Calculations on the second intermediate along the reaction coordinate for Zr–O cleavage by HF₂⁻ in water (ZrO₂ modeled as a Zr(OH)₃-OZr(OH)₃ cluster) (no further explicit waters, etchant at 1 mol/L, a path on which the metal first binds the new group; at this point: with the bond whole and a new group other than water on the metal) with B3LYP-D4/C-PCM yield a zirconium–oxygen separation along the bond to the leaving group of 1.971 angstrom. Calculations on the fourth transition state in the aqueous cleavage of the Zr-O bond of ZrF3-OZr(OH)3 (a cluster model of ZrO2) by H3PO4 (3 further explicit waters, etchant at 1 mol/L, a path on which the metal first binds the new group; at this point: Zr-O breaks) with B3LYP-D4/C-PCM yield a zirconium–oxygen separation along the bond to the leaving group of 2.957 angstrom and an unsigned wavenumber of the imaginary mode of 102 cm^-1.